| Compound | System | Method | Remark | Arrhenius activation energy of desorption of the gaseous product (250 °C) [eV] | Log10 of the rate constant of desorption of the gaseous product in s⁻¹ (250 °C) |
|---|---|---|---|---|---|
| a-SiO2 with a surface OH coverage of 4.1 per nm² | reaction C5H9O2* + H2O → tBuCOOH + OH* at a full inhibitor layer of pivalic acid (bound by tBuCOOH + OH* → C5H9O2* + H2O; 2.8 per nm²), 1.45 nm² supercell, gas pressure 10 Pa | transition-state theory on optB88-vdW//r2SCAN+rVV10 | r2SCAN+rVV10 missed its lab check on layers' densities and losses; one patch of a glass that a learned potential made; the slab has a lower form | 0.72 | 9.7 |